Simulation summary

compound	symmetry	system	functional	remark	result
GeSe2	P3121	-	PBEsol	doubtful: the cell is unstable against strain in DFT	C11 24.84 GPa; C12 26.91 GPa; C13 6.98 GPa; C33 90.13 GPa; C44 12.44 GPa
YLuBi2	P4/mmm	-	PBEsol	-	atomic volume 29.6 Å³/atom
C12H10Cl2HgN2O4	P-1	-	LDA	doubtful	harmonic average of the effective mass of holes over crystal directions 2.784 m0
GaSb3S3Te3	Pm	-	r2SCAN+D3(BJ)	-	reflectance at 589 nm 53.81 %; optical constant n at 589 nm 4.637; optical constant k at λ = 589 nm 2.895; optical constant n at 193 nm 1.192; optical constant k at λ = 193 nm 1.718
W4IrRhAl6	P-3m1	-	MS2	-	calculated electronic band gap 0.00 eV
BeCdSnO4	I-4	-	HSE06	-	average electron effective mass 0.31 m0
C5H7N3O3	P21/c	-	r2SCAN+D3(BJ)	-	minimum optical phonon frequency ω_min at the Γ point (imaginary modes negative) 30.88 cm^-1
Mn2Fe3Ni2	I4mm	-3% biaxial strain in the (110) plane, other dimensions held	PBEsol	doubtful: the cells may be in different spin or electronic states, so their differences needn't come from the stated change	spin polarization near the Fermi level 17.68 %; largest single-site spin moment (m_max) 1.747 μ_B; strain-induced change in total energy 17.00 meV per atom
Zn3Al2S5Se	R3	-	LDA	-	calculated electronic band gap 2.07 eV
Pt2Ge3	P63/mmc	-	LDA	-	ΔH_f -0.34 eV atom⁻¹
LiMnSb	P4/nmm	-	r²SCAN	not the ground state; doubtful	μ_orb of the most magnetic element 0.014 μ_B
C2H10BN	P21/c	at 3 GPa	r2SCAN+D3(BJ)	doubtful: two programs disagree under rVV10	harmonic average of the effective mass of holes over crystal directions 2.982 m0
WVS4	R3m	-	rev-vdW-DF2	-	theoretical density 5.774 g/cm^3; avg. NN distance r_NN 2.383 Å; cell length a 3.169 Å; lattice constant c 36.01 Å; average distance from the W site to its 6 nearest neighbors 2.414 Å
Al4As3N	Pm-3m	-	r²SCAN	-	DOS within ~0.2 eV of E_F 0.287 states/eV per atom
Co3Ni	P-6m2	-	PBEsol	-	net magnetization 1.35 Bohr magnetons per atom
βII-lithium manganese orthosilicate	-	-	r²SCAN	-	net magnetization 0.00 Bohr magnetons per atom
Co2TiCu2	R-3m	-	PBEsol+DMFT	-	largest local d moment surviving at long times in the paramagnet 0.344 μ_B; highest instantaneous on-site magnetic moment of the d electrons 1.645 μ_B; effective mass enhancement 1.528
YFe2C2	I4/mmm	on the lattice of LaFe2C2	PET-OMat-S (machine-learned potential)	-	Voigt–Reuss–Hill shear modulus 47.35 GPa; Young's modulus (Voigt–Reuss–Hill average) 121.7 GPa; C11 212.2 GPa; C12 31.63 GPa; C13 53.49 GPa; C33 153.0 GPa
Hg2Zn3Se3Te2	Cm	-	PET-OMAD-S+D3(BJ) (machine-learned potential)	-	bulk elastic modulus 57 GPa
Ta3NbW2Ag2	Pmm2	at 3 GPa	r2SCAN+D3(BJ)	-	calculated electronic band gap 0.00 eV
Ba2GeSe4	P21/m	+3% biaxial strain in the (100) plane, other dimensions held	HSE06	-	calculated electronic band gap 2.52 eV
V2AgO6	P-1	-	PBEsol	-	largest single-site spin moment (m_max) 0.413 μ_B
Cu7PtIn	Imm2	-	r²SCAN	-	atomic volume 13.0 Å³/atom
Y4AsSb2Se	P2/m	-	r²SCAN	-	atomic volume 27.0 Å³/atom
Hf5Ti2N3	R-3m	-	PET-OMat-S (machine-learned potential)	-	C44 68.90 GPa; VRH Poisson's ratio 0.260; longitudinal sound velocity v_l (polycrystalline) 4.880 km/s; transverse wave speed c_T in a polycrystalline solid 2.780 km/s; Debye temperature from elastic constants 369.7 K
Sb4MnSe8	R-3m	-	r²SCAN	-	DOS within ~0.4 eV of E_F 0.392 states/eV per atom; spin polarization near the Fermi level 8.45 %; largest single-site spin moment (m_max) 4.257 μ_B
KZnSbBr2Cl4	C2	-	PBEsol	doubtful	average electron effective mass 1.05 m0
Cr2AlC (chromium aluminum carbide)	R3m	-	rMS-RPBEl	-	DOS within ~0.2 eV of E_F 0.730 states/eV per atom; mean carrier speed at the Fermi energy 2.770 10⁵ m/s
Ta3Ni4	I4/mmm	-	MACE-MPA-0 (machine-learned potential)	-	C44 89.33 GPa; VRH Poisson's ratio 0.314; longitudinal sound velocity v_l (polycrystalline) 4.508 km/s; transverse wave speed c_T in a polycrystalline solid 2.349 km/s; Debye temperature from elastic constants 324.6 K
Mn5Fe3	Cmmm	-	PBEsol	-	length of lattice vector b 6.877 Å; theoretical density 9.046 g/cm^3
U4Ir4TlIn	P4/m	+2.25% biaxial strain in the (001) plane, other dimensions held	PBEsol	-	net magnetization 0.42 Bohr magnetons per atom
TiFe2Zn	P4/mmm	-	PBEsol+DMFT	-	largest local d moment surviving at long times in the paramagnet 1.017 μ_B; highest instantaneous on-site magnetic moment of the d electrons 1.982 μ_B; effective mass enhancement 2.307